DFT results

tetragonal AuLaBa2(110) in P4mm, 5.5 Å film; r2SCAN; computed band gap E_g: 0.00 eV
HfNb2VC4 in I4/mmm, neutral Nb-on-Hf antisite, 32-atom cell; HSE06; mean density of states in a window of roughly ±0.4 eV centred on E_F: 0.332 states/eV per atom
tetragonal In4AgRh5 in P4/mmm; r2SCAN+D3(BJ)-ATM; atomic volume: 16.1 A^3/atom
monoclinic TaHf7C6N2 in Cm, neutral Hf-site vacancy (site 1 of 7), 48-atom cell, from the pure elements; WC (remark: doubtful: it includes the strain energy of another functional's geometry); energy of formation: 6.45 eV
hexagonal Hg3Y in P6_3/mmc, Au replacing Hg, 1 in 18; HSE06; mean density of states in a window of roughly ±0.4 eV centred on E_F: 0.431 states/eV per atom
monoclinic NiCo6Ti5 in C2/m; r2SCAN+rVV10; mean density of states in a window of roughly ±0.4 eV centred on E_F: 0.731 states/eV per atom
BaGa4O7 in C2/c, neutral O vacancy (site 4 of 4), 24-atom cell; PBEsol; computed largest E_g near the Fermi energy: 2.518 eV; computed energy gap between occupied and unoccupied states: 2.518 eV
rhombohedral ordered Sc0.25In0.5Al0.25N in R3m, Zn replacing Al, 1 in 4; HSE06; computed largest E_g near the Fermi energy: 2.088 eV; computed energy gap between occupied and unoccupied states: 0.000 eV; net spin magnetic moment per cell: 1 μB; largest single-site spin moment (m_max): 0.212 μB
NdSF in P4/nmm, (100) surface, 3.9 Å film; r2SCAN; total magnetic moment per atom: 1.00 μB per atom
Y3Sb2S in P-3m1, Pb substituting for Sb, 1 in 8; r2SCAN; mean density of states in a window of roughly ±0.4 eV centred on E_F: 0.269 states/eV per atom
B20 MnSi; HSE06; total magnetic moment per atom: 1.09 μB per atom [experiment: saturation moment per atom 0.2 μB (below Curie temperature)]
trigonal ordered In0.5Ga0.5S0.75Te0.25 in P3m1, neutral In-site vacancy (site 1 of 2), 32-atom cell; DSH (remark: doubtful); net spin magnetic moment per cell: 1 μB